formula & symmetry & case & method & result \\
\hline
ordered Sn0.5Si0.5O2 (100) & P-42_1m, No. 113 & film 6.7 angstroms in thickness & HSE06@PBE & theoretical lowest direct bandgap 3.752 eV \\
β-InGaO3 (100) & - & film 12.7 angstroms in thickness & GGA-PBE & E_vac − E_VBM 6.60 eV \\